Computed values

* In2SbAlAs4 (space group R3m): rev-vdW-DF2 (remark: doubtful: it includes the strain energy of another functional's geometry) formation enthalpy 0.0 eV/atom
* ordered Sc0.2Ga0.8N (space group I4/m): PET-OMAD-S+D3(BJ) (machine-learned potential) formation enthalpy -0.7 eV/atom
* Ta2MoIr (space group Fm-3m): mBEEF formation enthalpy -0.4 eV/atom
* Ge2SnSi5 (space group Cm): DFT (r2SCAN) formation enthalpy 0.2 eV/atom